Simulation summary

Task: estimate the r²SCAN ΔSCF on r²SCAN+rVV10 geometries result for a surface Mo atom (bonded to O and 10 Mo, and to O and C of the adsorbate; 1.1 Å below the adsorbate-free surface's top heavy atom) beside reacted tricarbonyl(1,3-cyclohexadiene)ruthenium (split into C8H8O2Ru (on Mo and O) and CO (on Mo)) on Mo(110)-(2×1)-O (θ = 1/2, 3-fold hollow sites) (adsorbed at a surface density of 0.89 × 10¹⁴ per cm²) (remark: its lab check passed, but had no case like this; other products may be lower).
Answer: core-level Mo 3d5/2 binding energy (from the Fermi level, calibrated to one measured line) 228.28 eV, core-level Mo 3d5/2 binding-energy shift (relative to the substrate's own line) 0.39 eV, initial-state part of the Mo 3d5/2 shift (relative to the substrate's own line) 0.53 eV and final-state (screening) part of the Mo 3d5/2 shift (relative to the substrate's own line) -0.14 eV